Simulation summary

formula; symmetry; method; result
PtCaGeSi; No. 63; r2SCAN; "imaginary part of the interband dielectric function at 3 eV 12; imaginary part of the interband dielectric function at 5 eV 6.9"
LaMg11Ni; C2/m; r2SCAN; "imaginary part of the interband dielectric function at 3 eV 10; imaginary part of the interband dielectric function at 5 eV 1.9"
Sr3CdPtO6; R-3c; r2SCAN; "Cd 4d electron count per atom (filled states) 9.9; normalized first moment of the occupied Cd 4d projected density of states about the VBM -7.44 eV; Pt 5d electron count per atom (filled states) 7.6; normalized first moment of the occupied Pt 5d projected density of states about the VBM -3.74 eV; O 2p electron count per atom (filled states) 5.2; normalized first moment of the occupied O 2p projected density of states about the VBM -2.64 eV"
NH4ScF4; No. 62; HSE06; "theoretical minimum direct energy gap 8.79 eV; theoretical band gap with SOC 8.79 eV"
Ba3Ga2Sn4; C2/m; r2SCAN; g(EF) 0.13 per eV per atom
MgTiF5; C2/c; r2SCAN+U shifted to the HSE06 gap; "energy at which direct absorption first reaches 1 per micrometre 5.24 eV; theoretical optical absorption onset relative to Eg 1.68 eV; energy at which direct absorption first reaches 10 per micrometre 7.90 eV; direct-transition absorption coefficient α(589 nm) 0.00 per μm; theoretical maximum power conversion efficiency of a 0.5 μm thick solar cell from direct absorption 0.0 %"
lanthanum cobalt telluride (La3CoTe); No. 62; r2SCAN+rVV10; density of states at the Fermi energy including spin-orbit interaction 0.42 per eV per atom
V2CsOS2; No. 123; r2SCAN; "3d-projected local density of states at the Fermi level per eV per vanadium atom 0.56; 2p-projected local density of states at the Fermi level per eV per oxygen atom 0.15; 3p-projected local density of states at the Fermi level per eV per sulfur atom 0.024"
KPu(AsO4)2; C2/m; r2SCAN; net magnetic moment μ 0.25 μB/atom
YbNa2P2O7; No. 2; r2SCAN; "first-neighbor distance r(P–O) 1.52 Å; first-neighbor distance r(Na–O) 2.29 Å; first-neighbor distance r(Yb–O) 2.32 Å"
Y6Ge2SbSe3; No. 12; r2SCAN+rVV10; "imaginary part of the interband dielectric function at 3 eV 8.8; imaginary part of the interband dielectric function at 5 eV 8.1"
rubidium lanthanum plutonium oxide (Rb4La3PuO8); No. 166; r2SCAN; net magnetic moment μ 0.31 μB/atom